First-principles data

Within LAK on r2SCAN geometries, a Ga atom (bonded to 4 O at 1.79 to 1.91 Å) in amorphous Ga2O3 (defect-free, quenched sample 1) (remark: such values missed their lab check; a learned potential made the glass) is found to have a quadrupole coupling C_Q of ⁷¹Ga of 21.3 MHz.
B2 CdSr was studied in RPBE, where its lattice constant a equals 4.155 Å. Experimentally, CdSr (Pm-3m) has a = 4.011 Å (CsCl type).
an intermediate in the gas-phase exchange of ligands between ZrF4 and AlCl3 to give ZrClF3 and AlCl2F (singlet state, old and new bonds both present) was studied in PW6B95-D3(BJ)//ωB97X-D3(BJ) (remark: not checked against measurements), where its enthalpy at 298 K relative to the separated reactants equals -127.5 kJ/mol.
the gas-phase reaction Cr(triaz)3 → Cr(triaz)2 + triaz (triaz: 1,3-diisopropyltriazenido) was studied in PBE0-D3(BJ), where its shortest Cr-N distance to the leaving ligand in the reactant equals 2.035 Å, its longest Cr-N distance to the leaving ligand in the reactant equals 2.038 Å, its total Wiberg-Mayer bond order to the leaving ligand equals 0.87, its Bader charge on the leaving ligand in the reactant equals -0.60 e and its electronic dissociation energy to unrelaxed fragments equals 410 kJ/mol.
Within HSE06//r2SCAN+rVV10, initially bare diamond(100), with symmetric dimers (2×1), after adsorbing 19.8 F per nm² (1.01 nm² cell) (remark: a rebuilt layer, which a real surface needn't reach; r2SCAN+rVV10 missed its lab check on level shifts; r2SCAN+rVV10's magnetism here may be an artefact; this coverage is unstable against its neighbours, or a lower structure was missed) is found to have a shift of the vacuum level from the unmodified surface (against the potential deep in the slab) of 1.63 eV.
Within PBEsol on HSE06 geometries, N on the Si site in beta-N4Si3 (charge -2, spin 1/2, about C1 symmetry, nucleus: N with 2 N at 1.42 to 1.43 Å, part of the defect and with the most spin) is found to have an isotropic ¹⁴N hyperfine coupling a of 21.5 MHz, an axial ¹⁴N hyperfine coupling b (A∥ = a + 2b) of 33.7 MHz, a quadrupole coupling eQVzz/h of ¹⁴N of 4.71 MHz and a net spin on the atom (in its Voronoi cell) of 0.575 electrons.
Within ωB97M-V//ωB97X-D3(BJ), the gas-phase dissociation NsBu2⁻ → CH3CH2CH(CH3)NC(CH3)CH2CH3 + H⁻ (parent molecule: di-sec-butylaminyl radical) (remark: not checked against measurements) is found to have a dissociation energy at 0 K of 1.27 eV.
Within transition-state theory on optB88-vdW//r2SCAN+rVV10, the reaction Hf(OtBu)4 → C16H35HfO4* + H* (by C-H scission; Hf(OtBu)4 = tetrakis(tert-butoxo)hafnium) at a full inhibitor layer of ethanol (bound by EtOH → C2H5O* + ½ H2; 5.7 per nm²), less one molecule per cell, on clean ruthenium (0001) surface (surface cell area 1.57 nm², p = 10 Pa) (remark: not checked against measurements; an unconfirmed saddle; assumes that the H is carried off; the inhibitors move aside, over an unknown barrier; with estimated vibrations) is found to have a log10 of the net rate per site in s⁻¹, ignoring competing reactions (150 °C) of -5.2, a log10 of the net rate per site in s⁻¹, ignoring competing reactions (250 °C) of -5.3 and a log10 of the net rate per site in s⁻¹, ignoring competing reactions (350 °C) of -5.4.
an isolated pair of neutral Mo and Au atoms (lowest electronic state found) was studied in scalar-relativistic r2SCAN, where its energy of the next electron configuration found above the lowest (1.4 Å apart) equals 0.02 eV, its energy of the next electron configuration found above the lowest (1.5 Å apart) equals 0.14 eV and its energy of the next electron configuration found above the lowest (1.6 Å apart) equals 0.65 eV.
An O atom (in C2H4O; bonded to C, and to Si of the surface) of reacted MeCHO (inserted into a surface Si-Si bond) on dimerized Si(100) (2×1) with a monolayer of Cl, one on each dimer atom (adsorbed at an areal density of 0.85/nm²) was studied in PBEsol ΔSCF on r2SCAN+rVV10 geometries (remark: not checked against measurements; other products may be lower), where its core-level O 1s binding-energy shift (relative to O bonded to C in gaseous MeCHO) equals -1.35 eV.
Within DFT (r2SCAN), O interstitial in amorphous In-Ga-Zn-O (In:Ga:Zn = 1:1:2) (at a site where it rests at charge 0 as a peroxide ion, with O bonded to Ga at 1.90 Å, In at 2.47 Å, and O bonded to Ga at 1.89 Å, Zn at 2.03 Å) (remark: a learned potential made the glass; not checked against measurements, and a related check on crystals missed; the RPA puts such levels lower in energy; one site in one model; includes a lasting rearrangement of the glass) is found to have a transition level below conduction band (0/-2) of 0.59 eV.
wurtzite GaN doped with 4.17% B on the cation sites (unstressed single-domain crystal, disorder represented by a single Ga46B2N48 quasirandom cell) was studied in DFT (PBEsol) (remark: not checked against measurements), where its piezoelectric constant e33 equals 0.71 C/m², its piezoelectric constant e31 equals -0.41 C/m², its piezoelectric constant e15 equals -0.27 C/m² and its piezoelectric constant e31,f of a clamped film equals -0.59 C/m².
Within LAK + Boltzmann transport with a constant mean free path, NaTl-type InLi (structure optimized with r2SCAN) (remark: the same calculation in r2SCAN missed its lab check; the lattice has imaginary phonons at 295 K in one or more functionals; the mean Hall coefficient's sign depends on the scattering that is assumed) is found to have an ordinary weak-field Hall coefficient at 295 K (negative if electron-like) of -1.14 ×10⁻¹⁰ m³/C.
Tricarbonyl(trimethylenemethane)ruthenium adsorbed on amorphous TiO2 film surface with an areal OH density of 4.1/nm² (surface cell area 1.46 nm², p = 10 Pa) was studied in transition-state theory on optB88-vdW//r2SCAN+rVV10 (remark: not checked against measurements; one patch of a glass that a learned potential made), where its log10 of the equilibrium fractional coverage by the intact molecule, ignoring reactions (250 °C) equals -4.6.
Within PBEsol (partly with r2SCAN force constants) + T-matrix and Boltzmann transport, an O substitutional on As in cubic AsB (F-43m) (1 × 10²⁰ defects per cm³ in the -1 charge state, 2 unpaired spins each, oxygen displaced from the lattice site on relaxation, excluding scattering by free carriers) (remark: the same calculation in r2SCAN missed its lab check on dopants that give free carriers; leaves out scattering by the defect's spin or reorientation; from a small supercell, whose images affect the defect strongly) is found to have a mean phonon-defect scattering rate from the force-constant change alone (1.5 THz) of 1.0 ns⁻¹, a mean phonon-defect scattering rate from the force-constant change alone (2 THz) of 4.1 ns⁻¹, a mean phonon-defect scattering rate from the force-constant change alone (3 THz) of 110 ns⁻¹, a mean phonon-defect scattering rate from the force-constant change alone (4 THz) of 110 ns⁻¹, a mean phonon-defect scattering rate from the force-constant change alone (6 THz) of 74 ns⁻¹ and a mean phonon-defect scattering rate from the force-constant change alone (8 THz) of 68 ns⁻¹.
Within RPBE//rev-vdW-DF2, the reaction Co(iPr-amd)2* → Co(iPr-amd)* + iPr-amd* on Co/Si-terminated CoSi(100) (iPr-amd: N,N'-diisopropylacetamidinate) (remark: close to its periodic image, so may depend on the cell's size; may be bound too weakly, as this method favours another spin; the barrier may be far too high, as the path may not begin at the reactant's lowest pose; only an estimate, as no saddle converged) is found to have an activation barrier from the adsorbed reactant of 1.26 eV.